Calculated properties

Calculations on the gas-phase dissociative electron attachment e⁻ + GaMe(NMe2)2 → GaMe(NMe2)⁻ + NMe2 with r²SCAN-D4//ωB97X-D3(BJ) (remark: not checked against measurements) yield an E$_{th}$ (thermochemical, 0 K) of 1.73 eV.
Calculations on the gas-phase ion-pair formation e⁻ + BHEt2 → BEt2⁺ + H⁻ + e⁻ with B2GP-PLYP-D3(BJ)//ωB97X-D3(BJ) (remark: not checked against measurements) yield an E$_{th}$ (thermochemical, 0 K) of 9.66 eV.
Calculations on the gas-phase ion-pair formation e⁻ + SiH2(tBu) → SiH2⁻ + tBu⁺ + e⁻ with PBE0-D3(BJ)//ωB97X-D3(BJ) (remark: not checked against measurements) yield an E$_{th}$ (thermochemical, 0 K) of 7.93 eV.
With B2GP-PLYP-D3(BJ)//ωB97X-D3(BJ), we obtain for the gas-phase ion-pair formation e⁻ + Co(CO)(NO)(PH3) → Co(CO)(NO)⁻ + PH3⁺ + e⁻ (remark: not checked against measurements) an E$_{th}$ (thermochemical, 0 K) of 9.62 eV.
With PBE0-D3(BJ)//ωB97X-D3(BJ), we obtain for the gas-phase dissociative ionization e⁻ + TaO(NH2)3 → Ta(NH2)3⁺ + O + 2 e⁻ (remark: not checked against measurements) an E$_{th}$ (thermochemical, 0 K) of 13.77 eV.
Calculations on the gas-phase ion-pair formation e⁻ + InMe3(NCMe) → InMe2(NCMe)⁺ + CH3⁻ + e⁻ (NCMe: acetonitrile) with ωB97M-V//ωB97X-D3(BJ) (remark: not checked against measurements) yield an E$_{th}$ (thermochemical, 0 K) of 7.56 eV.
With ωB97M-V//ωB97X-D3(BJ), we obtain for the gas-phase electron-impact dissociative ionization Sc(SH) + e⁻ → SH⁺ + Sc + 2e⁻ (remark: not checked against measurements; a ground state's spin is unsure; spin-contaminated) an E$_{th}$ (thermochemical, 0 K) of 13.59 eV.
Calculations on the gas-phase dissociative electron attachment e⁻ + GaBr3(NHMe2) → GaBr2(NHMe2) + Br⁻ with r²SCAN-D4//ωB97X-D3(BJ) (remark: not checked against measurements) yield an E$_{th}$ (thermochemical, 0 K) of 0.51 eV.
With CCSD(T)//ωB97X-D3(BJ), we obtain for the gas-phase electron-impact dissociative ionization Cu(CO) + e⁻ → CO⁺ + Cu + 2e⁻ (remark: not checked against measurements) an E$_{th}$ (thermochemical, 0 K) of 14.43 eV.
With CCSD(T)//ωB97X-D3(BJ), we obtain for the gas-phase dissociative ionization e⁻ + Se(SiMe3)Cl → Se(SiMe3) + Cl⁺ + 2 e⁻ (remark: not checked against measurements) an E$_{th}$ (thermochemical, 0 K) of 15.50 eV.
With PBE0-D3(BJ)//ωB97X-D3(BJ), we obtain for the gas-phase dissociative ionization e⁻ + HfCpF2 → HfF2⁺ + Cp + 2 e⁻ (remark: not checked against measurements) an E$_{th}$ (thermochemical, 0 K) of 11.96 eV.
Calculations on the gas-phase ion-pair formation e⁻ + AlMe3 → AlMe2⁺ + CH3⁻ + e⁻ with r²SCAN-D4//ωB97X-D3(BJ) (remark: not checked against measurements) yield an E$_{th}$ (thermochemical, 0 K) of 9.64 eV.
Calculations on the gas-phase dissociative ionization e⁻ + SiCl2(OSiMe3) → SiCl(OSiMe3)⁺ + Cl + 2 e⁻ with PBE0-D3(BJ)//ωB97X-D3(BJ) (remark: not checked against measurements) yield an E$_{th}$ (thermochemical, 0 K) of 11.49 eV.
With ωB97M-V//ωB97X-D3(BJ), we obtain for gas-phase dissociative attachment (e + C$_2$H$_5$Cl → H + CH$_2$ClCH$_2$⁻, anion made up of weakly associated fragments) (parent molecule: chloroethane) (remark: not checked against measurements) an E$_{th}$ (thermochemical, 0 K) of 1.34 eV.
With r²SCAN-D4//ωB97X-D3(BJ), we obtain for the gas-phase dissociative ionization e⁻ + Hf(NMe2)2(OH)2 → Hf(NMe2)(OH)2⁺ + NMe2 + 2 e⁻ (remark: not checked against measurements) an E$_{th}$ (thermochemical, 0 K) of 9.71 eV.
With CCSD(T)//ωB97X-D3(BJ), we obtain for the gas-phase electron-impact dissociative ionization ScCl$_3$(C$_2$H$_4$) + e⁻ → C$_2$H$_4$⁺ + ScCl$_3$ + 2e⁻ (remark: not checked against measurements) an E$_{th}$ (thermochemical, 0 K) of 11.35 eV.
Calculations on the gas-phase electron-impact dissociative ionization W(CO)(NO) + e⁻ → NO⁺ + W(CO) + 2e⁻ with CCSD(T)//ωB97X-D3(BJ) (remark: not checked against measurements; some of this molecule's thresholds have a large triples correction; spin-contaminated; a ground state's spin is unsure) yield an E$_{th}$ (thermochemical, 0 K) of 12.76 eV.
With B2GP-PLYP-D3(BJ)//ωB97X-D3(BJ), we obtain for the gas-phase dissociative electron attachment e⁻ + B(SH)3 → B(SH)2 + SH⁻ (remark: not checked against measurements) an E$_{th}$ (thermochemical, 0 K) of 2.07 eV.
With B2GP-PLYP-D3(BJ)//ωB97X-D3(BJ), we obtain for the polar dissociation of an isolated GeHBr molecule to GeBr⁺ and H⁻ by electron impact (remark: not checked against measurements) an E$_{th}$ (thermochemical, 0 K) of 9.43 eV.
Calculations on the gas-phase electron-impact dissociative ionization HfCl$_3$(NCO) + e⁻ → NCO⁺ + HfCl$_3$ + 2e⁻ with ωB97M-V//ωB97X-D3(BJ) (remark: not checked against measurements) yield an E$_{th}$ (thermochemical, 0 K) of 17.09 eV.
Calculations on the gas-phase electron-impact dissociative ionization GeF$_2$(NH$_2$) + e⁻ → NH$_2$⁺ + GeF$_2$ + 2e⁻ with CCSD(T)//ωB97X-D3(BJ) (remark: not checked against measurements) yield an E$_{th}$ (thermochemical, 0 K) of 12.48 eV.
With PBE0-D3(BJ)//ωB97X-D3(BJ), we obtain for the electron-attachment-induced cleavage of vapor-phase GeF$_2$Br$_2$ into neutral GeF$_2$Br and the atomic bromine anion (remark: not checked against measurements) an E$_{th}$ (thermochemical, 0 K) of -0.03 eV.
With PBE0-D3(BJ)//ωB97X-D3(BJ), we obtain for the gas-phase dissociative electron attachment e⁻ + SiMe2I2 → SiMeI2⁻ + CH3 (remark: not checked against measurements) an E$_{th}$ (thermochemical, 0 K) of 1.16 eV.
Calculations on the gas-phase dissociative electron attachment e⁻ + MeOCH2CH2OMe → CH3OCH2CH2OCH2⁻ + H (parent molecule: 1,2-dimethoxyethane) with PBE0-D3(BJ)//ωB97X-D3(BJ) (remark: not checked against measurements) yield an E$_{th}$ (thermochemical, 0 K) of 3.99 eV.